Compound	Symmetry	Case	Theory	Remark	Result	lab value
C11b Hf2Cu	-	-1.6% biaxial strain in the (001) plane	r²SCAN	-	unit cell dimension a 3.110 Å; length of lattice vector c 11.34 Å; mass density 12.74 g/cm^3; mean nearest-neighbor separation 2.822 Å; d_min(Cu–first shell) 2.822 Å; first-shell Cu bond distance (max.) 3.110 Å	unstrained Hf2Cu (C11b, I4/mmm): a = 3.164, c = 11.153 Å
cubic MnCd	Pm-3m	-	PET-OMat-S (machine-learned potential)	-	bulk modulus B 71 GPa	-
monoclinic FeOCl	P2/c	-	revTPSS	-	theoretical VBM–CBM gap 0.4 eV	FeOCl (Pmmn): band gap = 1.9 eV
BiSb3Se4Te2	Pm	-	PBE+D3(BJ)	doubtful: the gap is so narrow that the bands may be inverted	average electron effective mass 0.12 m0	-